Computed values

A S substitutional on Se in a sheet of Si2Se (1-in-16 replacement) was studied in DFT (LDA), where its ionization energy equals 4.90 eV.
Within DFT (LDA), a (010)-oriented surface of GaAl2PSb2 (space group Cm) (10.5 Å thin film) is found to have an ionization energy of 5.06 eV.
A (100)-oriented surface of InB4Sb5 (space group Imm2) (7.5 Å thin film) was studied in DFT (PBEsol), where its ionization energy equals 4.96 eV.
Within MS2, a (10-10)-oriented surface of Pb5SnS4Se2 (space group P-3m1) (3.6 Å thin film) is found to have an ionization energy of 4.29 eV.